DFT results

RhSn$_{3}$ (space group Cmce) | r2SCAN | computed fundamental gap including spin–orbit effects: 0.00 eV